First-principles data

ZrTiSn2S2Se6 (Cm) by MVS → hole conductivity effective mass (directional harmonic mean) 0.656 m_e
B5P2AsSb2 (C2) by DFT-r2SCAN → hole conductivity effective mass (directional harmonic mean) 0.258 m_e
Al4SeS3Cl4 (P3m1) by rSCAN (remark: doubtful) → hole conductivity effective mass (directional harmonic mean) 1.435 m_e
BaAg2Cl8 (I422) by DFT-HSE06 (remark: doubtful) → hole conductivity effective mass (directional harmonic mean) 2.461 m_e
AgCuAl2S4 (I-42m) by r²SCAN+D3(BJ) → hole conductivity effective mass (directional harmonic mean) 0.701 m_e
CaMg3Se4 (Pm-3m) by TASK → hole conductivity effective mass (directional harmonic mean) 0.458 m_e
AuF (I41/amd) by GLLB-SC → hole conductivity effective mass (directional harmonic mean) 0.594 m_e
MgZn3S3Te (P3m1) by DFT-PBEsol → hole conductivity effective mass (directional harmonic mean) 0.288 m_e, shear modulus (VRH average) 25.31 GPa, Young's modulus (Voigt–Reuss–Hill average) 66.95 GPa, elastic modulus C11 99.62 GPa, elastic modulus C12 47.65 GPa